crystal, symmetry, system, method, "band gap of the bands used, in HSE06 with spin-orbit coupling [eV]"
rhombohedral TlNbCl6, "R-3, No. 148", "temperature: 300, bands: hse06, carriers: holes, doping: 19", r2SCAN's bands fitted to HSE06's (with spin-orbit coupling), 3.09